{"formula": "Cu substituting for Al at the coincidence interface of Al-terminated θ-CuAl2(001) with TiN(001)", "case": "one antisite atom per 0.72 nm², matched at 1:4 surface cells, rotated by 0°, TiN strained by 0.3% and 0.3%", "xc": "r²SCAN", "remark": "this method missed its lab check; an idealized interface, with no sites tried inside the TiN", "Rice-Wang change in the work of separation per antisite atom (negative if embrittling) (antisite atom on the TiN fracture surface) [eV]": 2.91, "change in the work of separation per area (antisite atom on the TiN fracture surface) [J/m²]": 0.65}
{"formula": "Sc substituting for Al at the coincidence interface of Al3Sc(111) with N-terminated wurtzite AlN(000-1)", "case": "one antisite atom per 1.16 nm², matched at 4:13 surface cells, rotated by 13.9°, AlN strained by 3.2% and 3.2%", "xc": "RPBE", "remark": "the same calculation in r2SCAN missed its lab check; an idealized interface, with no sites tried inside the AlN; the conductor would break within itself first; the fracture surfaces are metastable", "Rice-Wang change in the work of separation per antisite atom (negative if embrittling) (antisite atom on the Al3Sc fracture surface) [eV]": 0.36}